Simulation summary

When ReTi2B2 (space group P4/mbm) is calculated with r2SCAN meta-GGA, the average interband ε₂ between 800 and 2500 nm is 28.

We ran r2SCAN meta-GGA on dicesium lithium chromicyanide (space group P2_1/c) and found that its Bader volume averaged over Cs sites is 40.9 Å^3, its Bader volume averaged over Li sites is 3.3 Å^3, its Bader volume averaged over Cr sites is 8.2 Å^3, its Bader volume averaged over C sites is 12.6 Å^3 and its Bader volume averaged over N sites is 22.3 Å^3.